Simulation summary

Formula, Symmetry, Case, Functional, Remark, Zinc-67 hyperfine interaction along the principal axis of weakest coupling [MHz], Zinc-67 hyperfine interaction along the principal axis of intermediate coupling strength [MHz], ⁶⁷Zn principal hyperfine coupling constant (largest in magnitude) [MHz]
wurtzite zinc oxide, P6_3mc, "point defect Mo_{Zn}, charge +2, spin 1, about C3v symmetry, nucleus: Zn with 4 O at 1.92 to 2.13 Å, 3.05 Å from the atom with the most spin, mean of 3 alike", HSE06, the isotropic part lacks core polarization, 9.44, 9.60, 10.2